DFT results

Compound  Space group  Functional  Drude plasma energy ħΩ_p [eV]  Fermi-surface rms average of vF [×10⁵ m/s]  λ × ρ0 [×10⁻¹⁶ Ω m²]  Lowest plasma frequency ωp [eV]  Plasma frequency along the direction where it is highest [eV]  ρ × λ (best axis) [×10⁻¹⁶ Ω m²]
MgNb5Rh6  P2/m, monoclinic  r²SCAN  3.37  3.18  15.2  2.54  3.74  12.4
HfNb8  C2/m  r²SCAN  5.55  4.01  6.87  4.74  6.70  4.65
Hf4SnGeN2  P-6m2, hexagonal  r²SCAN  5.70  7.40  11.6  3.31  6.58  8.90
Fe3Ir2Pd  P4/mmm  r²SCAN  3.84  3.68  13.3  3.28  4.78  7.65
BaMoCoP2  I-4m2, tetragonal  r²SCAN  1.85  2.00  31.4  1.11  2.13  24.6
FeAsSe  Pmn21, orthorhombic  r²SCAN  1.05  2.93  146  0.83  1.25  129
Y5ZnGa2  I4/mcm, tetragonal  r²SCAN  1.81  2.11  34.7  1.25  2.03  28.5
Mg3CrRh4  P4/mmm, tetragonal  r²SCAN  4.82  5.54  12.2  4.76  4.94  11.5